Simulation summary

According to HSE06, interstitial O in rhombohedral Bi2Se3 (R-3m) has a shortest O–Se separation, defect charge 0 of 2.09 angstrom and a shortest O–Bi separation, defect charge -2 of 2.21 angstrom.